Calculated properties

Compound; Space group; Case; Method; Result
orthorhombic Ca₃Y₂LuRh₆; Cmmm; -; BEEF-vdW; density of states within about 0.4 eV of the Fermi level 0.416 states/eV per atom
Ba5Sb2OTe; P4/mmm; -; r2SCAN meta-GGA; mean electron effective mass 0.27 electron masses
MgPbSn2Te4; P2/m; -; PBE0; calculated band gap 0.89 eV
Ta5Al; Cmmm; -; r2SCAN-L; volume 17.8 Å³ per atom
tetragonal BaAu₂O₂; I4₁/amd; -; SCAN+rVV10; calculated band gap 1.77 eV
A15 Fe; Pm-3n; +2.4% biaxial strain in the (001) plane; MACE-MPA-0 (machine-learned potential); lowest optical phonon at the zone centre (negative if imaginary) 123.2 cm⁻¹
rhombohedral NaH₃N₃C₃O₃Cl; R3m; -; r2SCAN meta-GGA; calculated smallest direct gap 5.390 eV
hexagonal Y₃CuPd₂In₃; P-6; -; PET-MAD-S 1.6 (machine-learned potential); formation energy -0.78 eV per atom